Crystal  Symmetry  Functional  Result
IrBaO2  Cmcm, no. 63  DFT (r2SCAN)  Ir-site μ_spin magnitude (incl. SOC) 0.15 μ_B
Ga2Zn2SrBa  P-3m1, no. 164  DFT (r2SCAN)  first-neighbor distance r(Zn–Ga) 2.61 Å; first-neighbor distance r(Sr–Zn) 3.34 Å; first-neighbor distance r(Ba–Ga) 3.55 Å